decomposition of SiH₂I₂* to SiHI₂* + H* over silicon-terminated CoSi₂(111) with preadsorbed chlorine (9.0 atoms/nm²), cell cross-section 1.12 nm^2 | r²SCAN+rVV10//rev-vdW-DF2 (remark: the same calculation in rev-vdW-DF2 missed its lab check on clean surfaces' barriers; the surface itself rearranges; the layer rearranges into a higher form than its reference, and a lower one may exist; may include a further rebuilding of the surface; the clean surface's value is doubtful) | ETS(covered) − ETS(clean), both relative to the gas phase: 2.58 eV
Si₂Cl₆ decomposition (Si₂Cl₆* → 2 SiCl₃*) on Si-terminated NbSi₂(10-12) predosed with 3.3 N(CH₃)₂ per nm², cell cross-section 1.53 nm^2 | RPBE//rev-vdW-DF2 (remark: the surface itself rearranges; the layer rearranges into a higher form than its reference, and a lower one may exist; the search may have missed a lower arrangement of the layer; a lower path, on which other bonds change too, may exist; the clean surface's value is doubtful; only an estimate, as no saddle converged; it binds differently on the clean surface) | ETS(covered) − ETS(clean), both relative to the gas phase: 3.28 eV
the reaction Mo((CH3)3CN)2Cl2* → Mo((CH3)3CN)2Cl* + Cl* on Mo(110) precovered with 6.8 Cl per nm², 1.75 nm² cell | r²SCAN+rVV10//rev-vdW-DF2 (remark: the same calculation in rev-vdW-DF2 missed its lab check on clean surfaces' barriers; an earlier saddle may be higher; the clean surface's value is doubtful) | ETS(covered) − ETS(clean), both relative to the gas phase: 4.06 eV
reaction Al(N(CH3)2)3* → Al(N(CH3)2)2* + N(CH3)2* on Al-terminated θ-CuAl2(001) precovered with 3.3 (Cp) per nm², cell cross-section 1.83 nm^2 | optB88-vdW//rev-vdW-DF2 (remark: the same calculation in rev-vdW-DF2 missed its lab check on clean surfaces' barriers; the surface itself rearranges; the layer rearranges into a higher form than its reference, and a lower one may exist; the search may have missed a lower arrangement of the layer; it binds differently on the clean surface) | ETS(covered) − ETS(clean), both relative to the gas phase: 2.27 eV